1. SnSi5 (I-4m2, #119): WC calculated electronic band gap 0.18 eV
2. GaAl5N6 (P31m): SevenNet-l3i5 (machine-learned potential) cell volume per atom 10.8 Å3/atom
3. B1 thallium monochloride, on the lattice of KCl: PBE (remark: without LO-TO splitting) highest optical phonon frequency at Γ 84 cm^-1 [experimental value: unstrained TlCl (Pm-3m): zone-centre TO phonon 63 cm⁻¹ (infrared reflectivity oscillator fit)]
4. InGeSbTe4 (I-4m2, #119): PET-OMAD-S (machine-learned potential) lowest q = 0 optical phonon frequency ν_opt (minus sign if imaginary) -75.49 cm^-1